formula  symmetry  system  functional  remark  ΔE_sub [eV]
V7Co  Im-3m  Mo substituting for V (next to 8 V), 1 in 28  PBEsol  -  -0.24
monoclinic As1 Cd1 Sb1 Sn1  Cc, no. 9  Zn_Cd defect, 1-in-8 replacement  HSE06  -  -0.09
tetragonal Al2 Cu4 Ti1 Zn1  P4/mmm, no. 123  Ga_Zn defect, 1-in-4 replacement  r²SCAN  -  0.18
tetragonal Ba1 La2 S4  I-42d, no. 122  Cl_S defect, 1-in-16 replacement  r²SCAN+rVV10  -  0.57
Sc3CoAl3Sn2  P31m  Cd substituting for Al, 1 in 9  r²SCAN+SOC  doubtful: it includes the strain energy of another functional's geometry  0.65
L12 Pt3In  Pm-3m, no. 221  W_In defect, 1-in-8 replacement  AM05  doubtful: it includes the strain energy of another functional's geometry  -0.45
stannite Cu2CdSnS4  I-42m  V substituting for Cd, 1 in 4  PBEsol  -  0.23
cubic Au1 Sn1 Zr6  Pm-3, no. 200  Sb_Sn defect, 1-in-4 replacement  SevenNet-l3i5 (machine-learned potential)  -  -0.38